Crystal; Method; Remark; Adatom adsorption energy, E_ads = E(slab+atom) − E(slab) − E(atom) [eV]
single S adatom on bare CoSi2(111), ending in a Si-Co-Si trilayer; r²SCAN+rVV10; not checked against measurements; -4.457
single V adatom on one-layer WS₂; rev-vdW-DF2; "the same calculation in r2SCAN+rVV10 missed its lab check on metal adatoms; a closer site of lower spin may have been missed"; -2.202